Simulation summary

Formula & System & Functional & Remark & Surface excess energy per unit area relative to the parent crystal, averaged over both sides [J/m2] & E$_{rel}$ (reference: bulk monoclinic P21/c) [meV per cation] \\
\hline
a free-standing (101) film of 3 cation layers cut from monoclinic (P21/c) HfO2 & bare & one-shot HSE06 on r2SCAN+rVV10 orbitals and geometries & not checked against measurements; the film left that phase as it relaxed, and what it became depends on the search & 1.153 & 979.5 \\